Relaxed structures from a DFT study of the aqueous oxidation of the Ge-Si bond of GeH3-SiH3 (a cluster model of SiGe) by H2O2 with HCl; 3 further explicit waters, its parts already together, one-step oxidation

They can include metastable forms and fragments. Learned potentials proposed many of the starting structures.

The reactants' complex (1 Cl, 1 Ge, 15 H, 5 O and 1 Si atoms, singlet), relaxed in B3LYP-D4 in a continuum of water:
23
pbc="F F F"
Ge 1.588 1.517 -1.704
Si -0.426 1.776 -2.963
O -0.378 -1.784 -0.777
O -1.442 -0.823 -0.828
Cl -1.307 1.281 1.445
O 1.523 0.093 2.025
O 0.368 -2.163 1.734
O -1.713 -1.405 3.006
H 2.813 1.632 -2.636
H 1.666 0.138 -1.014
H 1.712 2.597 -0.611
H -0.263 2.915 -3.906
H -1.586 2.062 -2.084
H -0.703 0.552 -3.758
H 0.359 -1.338 -1.24
H 2.109 0.285 1.274
H -1.27 -0.206 -0.062
H 0.706 0.622 1.847
H 0.941 -1.311 1.873
H -0.492 -1.975 2.276
H 0.086 -2.11 0.769
H -2.538 -1.846 2.746
H -1.752 -0.509 2.589

The products' complex (1 Cl, 1 Ge, 15 H, 5 O and 1 Si atoms, singlet), relaxed in B3LYP-D4 in a continuum of water:
23
pbc="F F F"
Ge 2.365 -0.075 1.211
Si 1.668 -1.013 -1.748
O 1.328 -0.785 -0.14
O -1.482 0.621 2.272
Cl -1.323 1.717 -2.201
O -0.478 2.531 0.669
O -2.564 -0.921 -1.28
O -1.067 -1.351 0.732
H 2.542 1.41 0.868
H 1.526 -0.323 2.464
H 3.684 -0.858 1.177
H 2.788 -1.979 -1.889
H 2.062 0.266 -2.386
H 0.45 -1.562 -2.382
H -1.133 1.374 1.716
H -2.424 0.809 2.406
H -2.187 -0.075 -1.65
H -0.712 2.272 -0.259
H 0.492 2.504 0.698
H -2.439 -1.585 -1.977
H -1.69 -1.225 -0.086
H -0.128 -1.178 0.395
H -1.277 -0.574 1.39

The products' complex (1 Cl, 1 Ge, 15 H, 5 O and 1 Si atoms, singlet), relaxed in B3LYP-D4 in a continuum of water:
23
pbc="F F F"
Ge 1.954 1.373 0.24
Si -0.851 1.758 1.691
O 0.464 0.888 1.195
O -0.597 -2.474 -0.418
Cl -3.057 -0.826 -0.648
O 0.774 -1.368 -2.255
O -0.928 0.73 -2.348
O 0.54 -1.765 1.745
H 1.449 2.163 -0.975
H 2.808 2.227 1.188
H 2.604 0.036 -0.122
H -1.545 2.368 0.53
H -1.756 0.832 2.407
H -0.427 2.847 2.61
H 0.529 -0.779 1.641
H -1.47 -1.952 -0.467
H -1.642 0.337 -1.79
H 1.638 -1.087 -1.911
H 0.007 -2.074 -1.163
H 0.24 -0.532 -2.342
H -0.592 1.481 -1.834
H -0.156 -2.23 0.487
H 0.016 -1.952 2.54
